Within PET-MAD-S 1.6 (machine-learned potential), a neutral Pt self-interstitial (Pt_i) in cubic In7 Pt3 (Im-3m, no. 229) (40-atom simulation cell, In-rich chemical potentials) is found to have a formation energy of 2.1 eV.
A neutral Li-site vacancy (V_Li) in orthorhombic Ag3 Li1 O2 (Ibam, no. 72) (24-atom host supercell, chemical potentials taken from the elemental phases) was studied in MACE-MPA-0 (machine-learned potential), where its formation energy equals 3.0 eV.
Within DFT-r2SCAN, a neutral Cd-site vacancy (V_Cd) in rhombohedral Al1 Cd1 O4 Sc1 (R3m, no. 160) (28-atom host supercell, chemical potentials taken from the elemental phases) (remark: doubtful: it includes the strain energy of another functional's geometry) is found to have a formation energy of 5.1 eV.
Within DFT (LDA), a neutral Ga vacancy in In2GaSb3 (P3m1) (under +2% of biaxial strain in the (0001) plane ({111} on the underlying cubic axes), 24-atom cell, from the pure elements) (remark: doubtful: it includes the strain energy of another functional's geometry) is found to have a formation energy of 2.3 eV.
Neutral Li in an interstitial position (Li_i) in hexagonal ordered GaTe0.5Se0.5 (P-6m2, no. 187) (32-atom host supercell, chemical potentials taken from the elemental phases) was studied in r2SCAN+D4 (remark: doubtful: it includes the strain energy of another functional's geometry), where its formation energy equals -0.5 eV.
A neutral O-site vacancy (V_O) in h-magnesium oxide (P6_3/mmc, no. 194) (32-atom simulation cell, Mg-rich chemical potentials) was studied in PET-OMat-S (machine-learned potential), where its formation energy equals 1.2 eV.
Within DFT (LDA), neutral H in an interstitial position (H_i) in monoclinic Al2 O8 Sn1 Zn3 (Cm, no. 8) (28-atom host supercell, chemical potentials taken from the elemental phases) (remark: doubtful: it includes the strain energy of another functional's geometry) is found to have a formation energy of 1.1 eV.
Within DFT-PBEsol, a neutral O interstitial in CdIn2O4 (Imma) (28-atom cell, from the pure elements) is found to have a formation energy of 1.6 eV.
Within DFT-r2SCAN, neutral P on the Sb site (P_Sb) in cubic ordered InSb0.25P0.75 (P-43m, no. 215) (32-atom host supercell, chemical potentials taken from the elemental phases) (remark: doubtful: it includes the strain energy of another functional's geometry) is found to have a formation energy of -0.7 eV.
Within DFT-PBE, neutral Li in an interstitial position (Li_i) in tetragonal In1 N3 Y2 (I4/mmm, no. 139) (30-atom host supercell, chemical potentials taken from the elemental phases) (remark: doubtful: it includes the strain energy of another functional's geometry) is found to have a formation energy of 2.5 eV.
Neutral Mo on the W site (Mo_W) (site 1 of 2) in trigonal Mo1 S4 Se2 W2 (P3m1, no. 156) (36-atom host supercell, chemical potentials taken from the elemental phases) was studied in DFT (LDA) (remark: doubtful: it includes the strain energy of another functional's geometry), where its formation energy equals -0.3 eV.
Within DFT-r2SCAN, a neutral Pb-site vacancy (V_Pb) in orthorhombic Nb1 O6 Pb2 Sc1 (Amm2, no. 38) (30-atom host supercell, chemical potentials taken from the elemental phases) is found to have a formation energy of 5.1 eV.
Within DFT-PBE, neutral H in an interstitial position (H_i) in AlB2-type tantalum diboride (P6/mmm, no. 191) (in-plane strain: +0.75% biaxial, plane: (0001), cell size: 24 atoms, μ_B at the B-rich limit) is found to have a formation energy of 2.6 eV.
Within WC, a neutral Sn vacancy (site 1 of 4) in Sn2SiGe3 (P3m1) (36-atom cell, from the pure elements) (remark: doubtful: it includes the strain energy of another functional's geometry) is found to have a formation energy of 1.7 eV.
A neutral Al-site vacancy (V_Al) in rhombohedral Al1 In1 Mg1 O4 (R3m, no. 160) (28-atom host supercell, chemical potentials taken from the elemental phases) was studied in DFT-PBEsol, where its formation energy equals 11.8 eV.
Within PW91, neutral W on the Si site (W_Si) (site 1 of 2) in trigonal C2 Si1 W1 (P3m1, no. 156) (32-atom host supercell, chemical potentials taken from the elemental phases) (remark: doubtful: it includes the strain energy of another functional's geometry) is found to have a formation energy of 2.4 eV.
A neutral S vacancy (site 2 of 3) in Mo2S3Se (Pmm2) (24-atom cell, from the pure elements) was studied in PBE+D3(BJ), where its formation energy equals 3.3 eV.
Within DFT-r2SCAN, a neutral O vacancy in CaO (I4/mmm) (under +3% of biaxial strain in the (001) plane, 32-atom cell, O-rich) is found to have a formation energy of 7.0 eV.
A neutral Ge-site vacancy (V_Ge) in trigonal C1 Ge1 Si2 (P3m1, no. 156) (36-atom host supercell, chemical potentials taken from the elemental phases) was studied in optB88-vdW (remark: doubtful: it includes the strain energy of another functional's geometry), where its formation energy equals -1.8 eV.
Within MACE-MPA-0 (machine-learned potential), neutral O in an interstitial position (O_i) in 2H-silicon (36-atom host supercell, chemical potentials taken from the elemental phases) is found to have a formation energy of -2.6 eV.
A neutral N vacancy (site 2 of 3) in GaAl5N3As3 (P3m1) (48-atom cell, from the pure elements) was studied in PET-MAD-S 1.6 (machine-learned potential), where its formation energy equals 3.9 eV.
Within DFT-PBE, neutral P on the As site (P_As) (site 2 of 2) in monoclinic As2 In5 P2 Sb1 (Cm, no. 8) (30-atom host supercell, chemical potentials taken from the elemental phases) (remark: doubtful: it includes the strain energy of another functional's geometry) is found to have a formation energy of -0.1 eV.
Within MACE-MPA-0 (machine-learned potential), a neutral Mg-site vacancy (V_Mg) in wurtzite magnesium telluride (P6_3mc, no. 186) (in-plane strain: -0.75% biaxial, plane: (0001), cell size: 36 atoms, μ_Mg at the Mg-rich limit) is found to have a formation energy of 2.2 eV.
Within SevenNet-l3i5 (machine-learned potential), a neutral O vacancy (site 3 of 6) in K3TaNb2O9 (P4mm) (30-atom cell, from the pure elements) is found to have a formation energy of 5.7 eV.